We ran DFT-PBE on the (001) surface of HfZr2CN2 in Immm (9.8 Å film) and found that its work function is 2.5 eV.
We ran DFT-PBE on Al substituting for Si (next to 4 C) in Si3C2Ge in I-4m2 (1 in 15) and found that its substitution energy is -1.1 eV.
When Zr substituting for Ti (next to 4 C and 2 N) in Ti2CN in P4/mmm (1 in 16) is calculated with DFT-r2SCAN (remark: doubtful: it includes the strain energy of another functional's geometry), the substitution energy is 0.7 eV.
When neutral antisite aluminum on the gallium sublattice in ordered Ga0.5Al0.5P in R3m (relative to the pure elements, supercell of 28 atoms) is calculated with DFT-r2SCAN (remark: doubtful: it includes the strain energy of another functional's geometry), the defect formation energy is -0.5 eV.
We ran PBE+D3(BJ) on neutral antisite selenium on the sulfur sublattice in ordered In0.5Ga0.5S0.25Se0.75 in P3m1 (+1% biaxial strain in the (0001) plane of the ordered structure, 32-atom supercell) and found that its mean outward shift of the defect site's first shell of neighbours is 0.047 Å and its largest shift of a host atom is 0.047 Å.
We ran DFT-r2SCAN on Mg substituting for Cu in chalcopyrite CuGaSe2 in I-42d (12.5% Mg) and found that its lattice constant a is 5.658 Å, its lattice constant c is 11.22 Å, its mean distance from the doped site to its 4 nearest neighbours is 2.558 Å and its change in volume per atom is 2.853 %.
When the (11-20) surface of BiAs in R3m (12.6 Å film) is calculated with DFT-PBE, the electron affinity is 4.4 eV.
When Mo substituting for Mn in Mn2Al2PbGe in P4mm (25% Mo) is calculated with DFT (LDA), the lattice constant a is 4.032 Å, the lattice constant c is 6.057 Å, the mean distance from the doped site to its 12 nearest neighbours is 2.726 Å and the change in volume per atom is 4.855 %.